r2SCAN meta-GGA gives AlAu3 (space group Pm-3m) a density of 15.26 g cm⁻³, an average distance from each atom to its closest neighbor of 2.876 Å, a length of lattice vector a of 4.067 Å and a mean Au-site bond distance (CN = 12) of 2.876 Å.
r2SCAN meta-GGA gives AgCuCdSiSe4 (space group I-4) a density of 5.441 g cm⁻³, an average distance from each atom to its closest neighbor of 2.404 Å, a length of lattice vector a of 5.832 Å, a unit-cell parameter c of 11.27 Å and a mean Cd-site bond distance (CN = 4) of 2.688 Å.
r2SCAN meta-GGA predicts that ordered In0.5Ga0.25Al0.25Sb0.75P0.25 (space group P1) has a density of 5.096 g cm⁻³, an average distance from each atom to its closest neighbor of 2.545 Å, a length of lattice vector a of 6.190 Å, a unit-cell edge length b of 6.193 Å, a unit-cell parameter c of 7.518 Å and an average distance between P and its 4 nearest neighbours of 2.499 Å.
DFT (PBEsol) gives CaInFeF6 (space group P312) a density of 3.497 g cm⁻³, an average distance from each atom to its closest neighbor of 2.071 Å, a length of lattice vector a of 5.693 Å and a mean Fe-site bond distance (CN = 6) of 1.955 Å.
r2SCAN meta-GGA predicts that ordered SnS0.25Se0.5Te0.25 (space group R3m) has a density of 5.803 g cm⁻³, an average distance from each atom to its closest neighbor of 2.899 Å, a length of lattice vector a of 4.268 Å, a unit-cell parameter c of 43.13 Å and an avg. 1NN shell distance (Sn site) of 3.048 Å.
r2SCAN meta-GGA gives PdRhIn2 (space group Fm-3m) a density of 10.75 g cm⁻³, an average distance from each atom to its closest neighbor of 2.803 Å, a length of lattice vector a of 6.473 Å and a mean Rh-site bond distance (CN = 8) of 2.803 Å.
r2SCAN meta-GGA gives NbAl (space group P4/nmm) a density of 5.759 g cm⁻³, an average distance from each atom to its closest neighbor of 2.777 Å, a length of lattice vector a of 3.435 Å, a unit-cell parameter c of 5.859 Å and a mean Nb-site bond distance (CN = 14) of 3.013 Å.
r2SCAN meta-GGA predicts that Mg4SbPN6 (space group Cm) has a density of 3.799 g cm⁻³, an average distance from each atom to its closest neighbor of 1.862 Å, a length of lattice vector a of 5.774 Å, a unit-cell edge length b of 9.965 Å, a unit-cell parameter c of 5.075 Å and an interaxial angle β in the conventional cell of 90.32 deg.